low-density a-InGaZnO₄ model with ρ = 4.75 g·cm⁻³, O atom (bonded to 2 In, 1 Ga and 1 Zn; to 2 In and 1 Ga without the defect; 3.32 Å from the defect) at an O vacancy (charge 0; the missing O was bonded to 2 In and 1 Ga; nearest metals In at 1.5 Å, Ga at 1.9 Å, Zn at 3.0 Å, In at 3.1 Å and Ga at 3.4 Å) | HSE06 on r2SCAN geometries (remark: such values missed their lab check; a learned potential made the glass; includes a lasting rearrangement of the glass) | C_Q(¹⁷O) 3.67 MHz